the aqueous WO2(OH)-OWO2OH + F⁻ reaction (W–O cleavage, WO3 cluster model) (3 further explicit waters, etchant at 1 mol/L, a path on which the metal first binds the new group) was studied in ωB97M-V/SMD//B3LYP-D4 (remark: this method missed its lab check; the change with temperature is unreliable; the metal has fewer neighbors than in many solids, so may react far more easily than its film; the metal may hold too few waters; ωB97M-V's barriers on metals are below measured ones; forms with a further bridge, which can be much lower, were left out), where its Gibbs energy barrier at 80 °C (largest rise from the reactants or any minimum reached first) equals 39.6 kJ/mol and its log10 of the Eyring rate per bond in s⁻¹ (80 °C, 1 mol/L of etchant) equals 7.0.